Calculated properties

According to DFT-r2SCAN, a periodically ordered alloy containing 1 Se_W per 16 W lattice sites in W (space group Im-3m) (charge-neutral W<sub>15</sub>Se cell with Pm-3m symmetry) has an average lattice constant a (per host unit cell) of 3.166 Å.